We ran r²SCAN on AcAlV2O8 in #164 and found that its electron DOS mass m_de is 15 m_e, its effective density of states at the conduction band edge at 300 K is 1.5e+21 per cm³, its CB1–CB2 separation is 0.00 eV, its hole effective mass is 2.1 m_e, its m_dh* is 3.5 m_e and its effective density of states at the valence band edge at 300 K is 1.7e+20 per cm³.
We ran r²SCAN on PbC4N6 in Pnma and found that its electron DOS mass m_de is 8.6 m_e, its effective density of states at the conduction band edge at 300 K is 6.4e+20 per cm³, its CB1–CB2 separation is 0.00 eV, its hole effective mass is 1.7 m_e, its m_dh* is 5.2 m_e and its effective density of states at the valence band edge at 300 K is 3e+20 per cm³.
We ran r²SCAN+rVV10 on N2O4 in P21/c and found that its electron DOS mass m_de is 16 m_e, its effective density of states at the conduction band edge at 300 K is 1.6e+21 per cm³, its CB1–CB2 separation is 0.00 eV, its hole effective mass is 1.5 m_e, its m_dh* is 3.7 m_e and its effective density of states at the valence band edge at 300 K is 1.8e+20 per cm³.
We ran r²SCAN on α-potassium gadolinium tungstate and found that its electron DOS mass m_de is 8.0 m_e, its effective density of states at the conduction band edge at 300 K is 5.7e+20 per cm³, its separation between the lowest conduction band and the next one of the same spin is 0.18 eV, its energy distance to the bottom of the conduction band of opposite spin is 0.00 eV, its hole effective mass is 4.0 m_e and its m_dh* is 5.9 m_e.
We ran r²SCAN+rVV10 on C8H7N3O3S in #2 and found that its electron DOS mass m_de is 8.3 m_e, its effective density of states at the conduction band edge at 300 K is 6e+20 per cm³, its CB1–CB2 separation is 0.02 eV, its hole effective mass is 39 m_e, its m_dh* is 23 m_e and its effective density of states at the valence band edge at 300 K is 2.7e+21 per cm³.
When zinc sulfide in #156 is calculated with r²SCAN, the electron DOS mass m_de is 0.20 m_e, the effective density of states at the conduction band edge at 300 K is 2.2e+18 per cm³, the CB1–CB2 separation is 0.22 eV, the hole effective mass is 1.1 m_e, the m_dh* is 1.9 m_e and the effective density of states at the valence band edge at 300 K is 6.8e+19 per cm³. Measurements on ZnS (wurtzite, P63mc) find a hole mass of 0.6 m_e.
When Mg(NH3)2Cl2 in Imma is calculated with r²SCAN+rVV10, the electron DOS mass m_de is 0.42 m_e, the effective density of states at the conduction band edge at 300 K is 6.7e+18 per cm³, the CB1–CB2 separation is 1.66 eV, the hole effective mass is 1.4 m_e, the m_dh* is 1.6 m_e and the effective density of states at the valence band edge at 300 K is 5.1e+19 per cm³.
We ran r²SCAN+U on Sr3Co2IrO9 in #5 and found that its electron DOS mass m_de is 4.8 m_e, its effective density of states at the conduction band edge at 300 K is 2.6e+20 per cm³, its separation between the lowest conduction band and the next one of the same spin is 0.15 eV, its hole effective mass is 5.4 m_e, its m_dh* is 10 m_e and its effective density of states at the valence band edge at 300 K is 8.5e+20 per cm³.
We ran r²SCAN on Ca2TmBiO6 in #146 and found that its electron DOS mass m_de is 0.63 m_e, its effective density of states at the conduction band edge at 300 K is 1.3e+19 per cm³, its CB1–CB2 separation is 3.72 eV, its hole effective mass is 5.9 m_e, its m_dh* is 12 m_e and its effective density of states at the valence band edge at 300 K is 9.9e+20 per cm³.
When Cs2DyLuS4 in #164 is calculated with r²SCAN+rVV10, the electron DOS mass m_de is 1.1 m_e, the effective density of states at the conduction band edge at 300 K is 3e+19 per cm³, the CB1–CB2 separation is 0.38 eV, the hole effective mass is 1.1 m_e, the m_dh* is 2.6 m_e and the effective density of states at the valence band edge at 300 K is 1e+20 per cm³.
We ran r²SCAN on ordered Mg0.5Hg0.5S in #166 and found that its electron DOS mass m_de is 0.66 m_e, its effective density of states at the conduction band edge at 300 K is 1.3e+19 per cm³, its CB1–CB2 separation is 1.60 eV, its hole effective mass is 1.2 m_e, its m_dh* is 4.4 m_e and its effective density of states at the valence band edge at 300 K is 2.3e+20 per cm³.
When Li3NpO4 in #139 is calculated with r²SCAN, the electron DOS mass m_de is 8.5 m_e, the effective density of states at the conduction band edge at 300 K is 6.2e+20 per cm³, the separation between the lowest conduction band and the next one of the same spin is 0.12 eV, the hole effective mass is 4.5 m_e, the m_dh* is 11 m_e and the effective density of states at the valence band edge at 300 K is 9.5e+20 per cm³.